Within GGA-PBEsol, BaSrCd4Sb4 (No. 10) is found to have a mean density of states in a window of roughly ±0.2 eV centred on EF of 0.038 states/eV per atom.
A two-dimensional structure of SnZrS2Te2 (in-plane εxx = εyy = -0.75%) was studied in WC, where its mean density of states in a window of roughly ±0.2 eV centred on EF equals 0.264 states/eV per atom, its elastic strain energy equals 1.192 meV per atom and its average in-plane stress (tensile positive) equals -0.560 N/m.